Simulation summary

1. CdI2-type TiTe2, zirconium-on-titanium substitution (Zr_Ti), 1 in 9: r²SCAN+D3(BJ) ΔE_sub -0.54 eV
2. rhombohedral ScW2Fe9 (No. 166), neutral tungsten-site vacancy (V_W), 36-atom cell: r²SCAN D(E) averaged from about 0.4 eV below to about 0.4 eV above E_F 0.670 states/eV per atom, spin polarization near the Fermi level -3.03 %, total spin magnetic moment of the cell 58.6 μB, maximum spin magnetic moment on a single atom 2.670 μB